When In4Al4As7Sb [No. 6] is calculated with DFT-PBE (remark: doubtful: the gap is so narrow that the bands may be inverted), the electron effective mass m* is 0.03 m_e. When Sc2Ge2Te5 [P-3m1] (at 2 GPa) is calculated with GLLB-SC, the electron effective mass m* is 0.46 m_e. We ran DFT-r2SCAN on Cd3Zn2S3Se2 [No. 8] (+2.25% uniaxial strain along [001], other dimensions held) and found that its electron effective mass m* is 0.14 m_e. When HfZr3Se8 [Amm2] is calculated with DFT-PBEsol (remark: doubtful: the gap is so narrow that the bands may be inverted), the electron effective mass m* is 0.52 m_e.